Calculated properties

Compound & Symmetry & System & Functional & Remark & Result & experiment \\
\hline
FePtNi2 & Pmmm & (110) surface, 6.3 Å film & PBEsol & - & work function 5.25 eV & - \\
Ba2SnPbO6 & I4/m, #87 & - & mBJ & - & calculated band gap 1.27 eV & - \\
Cd2Zn8S8TeSe & Pm & - & Stillinger-Weber (force field) & - & volume 22.0 Å³/atom & - \\
WSiC2 & P3m1, #156 & niobium replacing tungsten (site 1 of 2), on 1 of 8 sublattice sites & PBE & - & density of states within about 0.4 eV of the Fermi level 0.329 states/eV per atom & - \\
ordered CdS0.4Se0.2Te0.4 & Cm, #8 & neutral sulfur monovacancy (site 2 of 2), 30-atom cell, chemical potentials of the pure elements & PBE & doubtful: it includes the strain energy of another functional's geometry & formation energy 2.46 eV & - \\
NiPt3Si4 & I4mm, #107 & neutral platinum monovacancy (6-fold site), 32-site supercell & PBE & - & mean outward shift of the defect site's first shell of neighbours -0.059 Å; largest shift of a host atom 0.197 Å & - \\
Si2CGe & P3m1, #156 & (11-20)-oriented surface, 3.4 Å thick & MS2 & - & ionization energy 4.59 eV & - \\
PtGeSb2Te5 & P3m1, #156 & - & r²SCAN & doubtful: it includes the strain energy of another functional's geometry & formation energy -0.08 eV/atom & - \\
CaAlBSnO6 & R3, #146 & - & PBEsol & - & mean electron effective mass 0.51 m_e & - \\
LiAgSnSbAs & Pmm2, #25 & - & PBE+D3 & - & density of states within about 0.4 eV of the Fermi level 0.223 states/eV per atom; energy of mixing from LiAgSnSb2 and LiAgSnAs2 in the P-4m2 structure 10.20 meV/atom & - \\
SnSe2 & - & neutral tin monovacancy in a sheet, 36-site supercell & HSE06 & - & ionization energy 6.11 eV & - \\
ordered Hf0.5Zr0.5NI & R3m, #160 & ultrathin sheet, N = 3 layers & r²SCAN+rVV10 & doubtful & ionization energy 5.15 eV & - \\
TiIrO4 & Cmmm, #65 & (010)-oriented surface, 9.7 Å thick & PBEsol & - & mean distance to the nearest neighbour 1.925 Å; distance between the film's outermost nuclei 8.929 Å; shortest distance between two atoms 1.813 Å & - \\
Ba2PbTi3O9 & P3m1, #156 & - & HSE06 & doubtful: it includes the strain energy of another functional's geometry & energy of mixing from BaTiO3 and PbTiO3 in the R3m structure 4.836 meV/atom & - \\
SnO2 & P6_422, #181 & - & PBE & - & mean electron effective mass 0.36 m_e & SnO2 (P42/mnm): electron mass 0.3 m_e (density-of-states) \\
Nb3In & Pm-3n & - & WC & - & density of states within about 0.4 eV of the Fermi level 1.359 states/eV per atom & - \\
ordered Bi2Se1.5STe0.5 & Cm, #8 & - & revTPSS & doubtful: it includes the strain energy of another functional's geometry & formation energy -0.33 eV/atom & - \\
ordered Hf0.5Zr0.5Br3.5Cl0.5 & P1, #1 & - & PBE+D3(BJ) & - & mean distance from Br to its nearest neighbour 2.549 Å & - \\
FeSi-type OsSi & P213 & neutral Si vacancy, 32-atom cell & PBEsol & doubtful & net spin moment of the cell 0.438 μB; largest spin moment on one atom 0.113 μB & - \\
In2AlPAs2 & Cm, #8 & (010)-oriented surface, 4.1 Å thick & PBE & - & ionization energy 5.33 eV & - \\
FePt2Ni5 & P4/mmm & - & PBEsol & - & lattice constant a 5.109 Å; lattice constant c 3.609 Å & - \\
YAl2N3 & Cmc2_1, #36 & (110)-oriented surface, 15.0 Å thick & PBEsol & - & electron affinity 1.63 eV & - \\
HfS2 & P63mc & neutral S vacancy (site 1 of 2), 24-atom cell & HSE06 & doubtful: the step to a band edge, which was taken from another method's bands, may not hold here & calculated widest gap near the Fermi level 1.589 eV; calculated gap between filled and empty levels 0.130 eV & HfS2 (P-3m1): band gap 1.96 eV (n-type) \\
PdIrGe & Pm, #6 & - & revTPSS & - & volume 14.8 Å³/atom & - \\
ordered Hf0.5Ti0.5Si & P2_1/m, #11 & - & WC & - & density of states within about 0.2 eV of the Fermi level 0.287 states/eV per atom & - \\
ordered Hf0.5Ti0.5O2 & I4_1/a, #88 & - & PET-OMat-S+D3(BJ) (machine-learned potential) & - & volume 10.6 Å³/atom & - \\
Ti2CoNiSi8 & Cmmm & neutral Si-on-Ti antisite, 24-atom cell & r²SCAN & - & density of states within about 0.4 eV of the Fermi level 0.370 states/eV per atom & - \\
ordered Ta0.5Nb1.5VC3 & C2/m, #12 & (100)-oriented surface, 9.2 Å thick & PBEsol & - & density of states within about 0.2 eV of the Fermi level 0.460 states/eV per atom & - \\
geikielite (MgTiO3) & R-3 & (0001) surface, 14.0 Å film & PBE & - & calculated band gap 2.29 eV & bulk MgTiO3 (R-3): band gap 3.7 eV (298 K) \\
SnPbSeTe & I-4m2, #119 & - & HSE03 & - & calculated band gap 0.20 eV & - \\
orthorhombic OsB2 & Pmmn, #59 & (100)-oriented surface, 4.3 Å thick & PBE & - & work function 5.02 eV & - \\
W & - & (110)-oriented surface, 4.5 Å thick & WC & - & density of states within about 0.2 eV of the Fermi level 0.962 states/eV per atom & - \\